La4InTe3 (lanthanum indium telluride) in No. 139, (100) surface, 6.4 Å film by MACE-MPA-0 (machine-learned potential) -> surface formation energy 0.44 J m⁻²
K3NaFeCl6 in R-3c, Cs substituting for K, 1 in 12 by r²SCAN (remark: doubtful: the cells may differ in a second way, such as a distortion that only some of them made, so their differences needn't come from the stated change) -> computed largest Eg near the Fermi energy 1.470 eV, computed HOMO-LUMO gap 1.076 eV